With PBEsol, we obtain for zinc blende ZnO with Li on 16.7% of the cation sites and Al on 16.7% of the cation sites (stress-free, one quasi-random Zn32Li8Al8O48 cell) (remark: not checked against measurements) an energy difference from the wurtzite phase, E − E_wurtzite of -6.5 meV per formula unit.
Calculations on B1-phase GaN with Li occupying 8.33% and Ta occupying 8.33% of cation sites (relaxed lattice parameters and positions (zero stress), one Ga40Li4Ta4N48 SQS, no configurational averaging) with PBEsol (remark: the same calculation in r2SCAN+rVV10 missed its lab check) yield an energy difference from the wurtzite phase, E − E_wurtzite of 506.5 meV per formula unit.